Computed values

formula & space group & system & functional & remark & result \\
\hline
a-HfO₂ on a-In₂O₃ & - & Hf atom (bonded to 5 O at 1.99 to 2.25 Å and 1 N at 2.25 Å; bonded to the added N; 0.6 Å into the amorphous HfO2 from the interface) at an O vacancy with added NH (charge 0; 1.0 Å into the amorphous In2O3 from the interface) in a stack & DFT-HSE06 & one small model of the interface & ground-state intrinsic atomic orbital (IAO) charge on the hafnium atom 1.63 e \\
CuAl₂ & I4/mcm & Au diffusion by exchange with a vacancy, replacing aluminum, with an aluminum-site vacancy as its partner & PBEsol on r2SCAN geometries & the same calculation in r2SCAN missed its lab check; an upper bound & diffusion activation energy at constant vacancy concentration 0.37 eV \\
gas-phase dissociative electron attachment e⁻ + GaMe2(OH2) → GaMe(OH2) + CH3⁻ & - & - & r2SCAN-D4//ωB97X-D3(BJ) & not checked against measurements & 0 K thermochemical threshold energy 1.65 eV \\
hydrolytic Si–N scission by the acid H₃O⁺(aq) in a SiF₃-NH₂ cluster representing silicon nitride & - & associative pathway, 3 additional explicit waters, etchant concentration 1 mol/L & DLPNO-CCSD(T)/CBS//B3LYP-D4 plus ωB97M-V/SMD solvation & this method missed its lab check; probably too high, as the hydronium must stay beside the bond & ΔG(separated reactants → reactant complex) at 25 °C 40.3 kJ/mol; G(TS1) − G(separated reactants) for Si–O bond formation with H transfer at 25 °C 61.8 kJ/mol; relative free energy ΔG of the adduct IM1 at 25 °C (separated reactants taken as zero) 43.8 kJ/mol; relative free energy at 25 °C of the adduct formed as the second intermediate, with the sum of the isolated reactants set to zero -12.7 kJ/mol; Gibbs free energy change for forming the third intermediate (adduct) from the isolated reactants at 25 °C -23.5 kJ/mol; Gibbs energy of the fourth transition state relative to the separated reactants (Si-N breaks and 3 H transfers, 25 °C) 22.5 kJ/mol \\
SiI₃OC(CH₃)(CHC(CH₃)(O))* → acac* + SiI₃* on Co/Si-terminated CoSi(100) & - & acac: acetylacetonate & r2SCAN+rVV10//rev-vdW-DF2 & the same calculation in rev-vdW-DF2 missed its lab check; a lower, chelated state may have been missed; only an estimate, as no saddle converged; the slab's lower magnetic state isn't used; further bonds break past the saddle & forward activation barrier from the adsorbed reactant 0.72 eV \\
gas-phase dissociative electron attachment e⁻ + MgCl(NHtBu) → MgCl + NHtBu⁻ & - & - & ωB97M-V//ωB97X-D3(BJ) & not checked against measurements & 0 K thermochemical threshold energy 2.61 eV \\
ZrCl & R3̄m & - & rev-vdW-DF2 & - & d_min(Cl-Zr) 2.635 angstrom; nearest-neighbour Zr-Zr distance 3.082 angstrom \\
clean Si(001)-2×1 & - & reaction SiH3Cl(g) → SiH2Cl* + H* (dissociative adsorption) at neighbouring atoms of two dimers in one row (bare Ge and bare Ge), 2.36 nm² cell & transition-state theory on HSE06-D3(BJ)//r2SCAN+rVV10 & r2SCAN+rVV10 missed its lab check on barriers; a state with two lone dangling bonds may have a lower, spin-polarized form & log10 of the rate constant in s⁻¹ from the adsorbed state at 800 °C 9.1; log10 of the rate constant in s⁻¹ from the adsorbed state at 1000 °C 9.5 \\
O-precovered Mo(110) (θ = 0.5 ML, threefold hollows, 2×1 structure) & - & reaction HfCl4 → HfCl3* + Cl*, surface cell area 1.12 nm², p = 10 Pa & transition-state theory on r2SCAN+rVV10 & this method missed its lab check on sticking probabilities; an upper limit; no saddle was found & log10 of the site-normalised net rate (s⁻¹) at 150 °C, parallel reactions not considered 4.2; log10 of the site-normalised net rate (s⁻¹) at 250 °C, parallel reactions not considered 4.1; log10 of the site-normalised net rate (s⁻¹) at 350 °C, parallel reactions not considered 4.1; log10 of the site-normalised net rate (s⁻¹) at 450 °C, parallel reactions not considered 4.0 \\
the gas-phase dissociative electron attachment e⁻ + HfEt(NMe2)2 → HfEt(NMe2)⁻ + NMe2 & - & - & PBE0-D3(BJ)//ωB97X-D3(BJ) & not checked against measurements & 0 K thermochemical threshold energy 3.61 eV \\
free pair of neutral tellurium and hafnium atoms & - & pair energy minus the sum of the isolated-atom energies, lowest state found & scalar-relativistic ωB97M-V & not checked against measurements & interaction energy ΔE_int at 0.4 Å 8200.7 eV; interaction energy ΔE_int at 0.45 Å 5643.5 eV; interaction energy ΔE_int at 0.5 Å 4008.2 eV; interaction energy ΔE_int at 0.6 Å 2176.9 eV; interaction energy ΔE_int at 0.7 Å 1244.1 eV; interaction energy ΔE_int at 0.8 Å 733.4 eV \\
interstitial O in amorphous In-Zn oxide (In:Zn = 1:3) & - & at a site where it rests at charge 0 as a peroxide ion, with O bonded to Zn at 1.98 Å, In at 2.13 Å, and O bonded to Zn at 1.95 Å, Zn at 2.16 Å, Zn at 2.19 Å & HSE06 (relaxed in HSE06) & a learned potential made the glass; not checked against measurements, and a related check on crystals missed; the RPA puts such levels lower in energy; one site in one model & trap depth E_c − E_t (0/2−) 0.78 eV \\
β-Si₃N₄ & P6₃/m & Ge_N center, 3-coordinate N site, mean N–Si bond length 1.73 Å, spin-only moments 0 μB (charge +3) and 1 μB (charge +2), charge +3 in a higher-lying local minimum & DD-r2SCAN & one charge is never the lowest (negative U) & trap level E_t − E_v (3+/2+) 0.57 eV; trap depth E_c − E_t (3+/2+) 6.38 eV \\
dissociative electron ionisation of an isolated TaCl₂Br₃ molecule into TaClBr₃⁺, atomic chlorine and 2 outgoing electrons & - & - & B2GP-PLYP-D3(BJ)//ωB97X-D3(BJ) & not checked against measurements & 0 K thermochemical threshold energy 10.45 eV \\
gaseous As(CF3)2 & - & name: bis(trifluoromethyl)arsenic & ωB97X-D3(BJ) & - & E_ZPE 0.769 eV \\
InGaZnO₄ (amorphous, quench rate = 270 K/ps) & - & H atom (of a hydroxyl; nearest O at 0.964 and 2.29 Å; its O has Ga at 2.06 Å (which has 5 O), Zn at 2.14 Å (5 O), In at 2.17 Å (6 O)) at interstitial H (charge +1; as a hydroxyl; nearest metals Ga at 2.3 Å, In at 2.5 Å, Ga at 2.5 Å, Zn at 2.6 Å and Ga at 2.7 Å) & DFT-r2SCAN & such values missed their lab check, which had only other elements; a learned potential made the glass & electric quadrupole coupling constant C_Q of the ²H nucleus 0.306 MHz; asymmetry η_Q of the quadrupole coupling tensor 0.05 \\
a-InGaZnO (In:Ga:Zn = 2:1:1) & - & Ga atom (bonded to 4 O; 3.81 Å from the defect) at an O vacancy (charge 0; the missing O was bonded to 2 Ga and 1 Zn; nearest metals Ga at 1.4 Å, Ga at 1.5 Å, Zn at 2.1 Å, Ga at 2.8 Å and Ga at 3.7 Å) & HSE06 on r2SCAN geometries & such values missed their lab check; a learned potential made the glass & C_Q (e²qQ/h) of ⁷¹Ga 18.7 MHz \\
uncovered (111) face of copper & - & F atom (bonded to I, and to Cu of the surface; F-I 2.01 Å, F-surface Cu 2.27 Å; one of 2 alike) of intact adsorbed IF5, surface concentration Γ = 1.14 nm⁻² & PBEsol ΔSCF on r2SCAN+rVV10 geometries & its lab check passed, but had no case like this; partly dissociated, with a bond stretched by over 18% & binding energy E_b of the fluorine 1s level with respect to the Fermi energy after calibration to one experimental line 683.69 eV \\
InGaZnO₄ (R3m) with [Lu_Zn] = 7.7×10²⁰ cm⁻³ (6.25% of all Zn sites) & - & periodically doped crystal, Ga and Zn segregated by layer, neutral dopants, cell held at the pristine r2SCAN size and shape, no spin-orbit interaction & TASK on r2SCAN geometries & the same calculation in HSE06 missed its lab check & optical bandgap increase with E_F raised rigidly in the undoped host bands to give the same electron count 0.922 eV; optical effective mass for the same electron doping modeled by a rigid Fermi-level shift in the undoped host 0.402 m₀; unscreened plasmon energy of the undoped host at matched electron density in the rigid-band approximation (RBA) 1.62 eV \\
gaseous GeCl2(C2H4) & - & name: dichloro(ethylene)germanium & ωB97M-V//ωB97X-D3(BJ) & - & Cl(3p) character of the hole left by vertical ionisation 41 %; Ge(4s) character of the hole left by vertical ionisation 27 %; Ge(4p) character of the hole left by vertical ionisation 18 %; C(2p) character of the hole left by vertical ionisation 12 %; rms radius of the hole orbital for vertical ionization 2.1 angstrom \\
isolated slab with 6 metal-atom layers built from bulk P42/nmc HfO₂ in the (110) orientation & - & ε_∥ = +3% (biaxial), both faces clean, symmetry constraints on, (hkl) in the 3.6 × 3.6 × 5.2 Å setting & r2SCAN+rVV10 & not checked against measurements; keeps its phase only while its symmetry is held & surface stress σ_s parallel to the 5.19 Å side of the cell (+ tensile, − compressive) 3.59 N/m; surface stress f_⊥ (perpendicular to the 5.19 Å cell edge, positive for tension) 7.08 N/m; shear surface stress along the 5.19 Å cell edge (absolute value) 0.01 N/m \\
substrate-free TiO₂ film (tetragonal rutile, P42/mnm) with (110) orientation and 6 layers of cations & - & uncovered surfaces, 2×1 periodic cell & LDA on r2SCAN+rVV10 geometries & not checked against measurements & E_surf (mean of both faces) 0.81 J m⁻²; absolute vacuum-level difference between the two surfaces 0.00 eV \\
layered hexagonal phase of GaN with a lutetium cation fraction of 8.33%, constrained to stay flat & - & epitaxially strained to the (0001) plane of the wurtzite phase at +3% biaxial strain, single Ga₄₄Lu₄N₄₈ SQS & r2SCAN+rVV10 & - & cell volume normalized per cation site 22.74 Å^3; lattice constant ratio (c/a) 1.438; σ_in-plane, mean (+ tensile, − compressive) -4.4 GPa \\
amorphous gallium-zinc oxide (1:5 Ga:Zn) & - & O atom (bonded to 4 Zn; 2.97 Å from the defect) at interstitial H (charge +1; as a hydroxyl; nearest metals Zn at 2.4 Å, Zn at 2.6 Å, Zn at 2.6 Å, Zn at 3.0 Å and Ga at 3.0 Å) & DFT-r2SCAN & such values missed their lab check; a learned potential made the glass & ¹⁷O quadrupolar coupling constant C_Q -1.68 MHz; asymmetry η_Q of the quadrupole coupling tensor 0.70 \\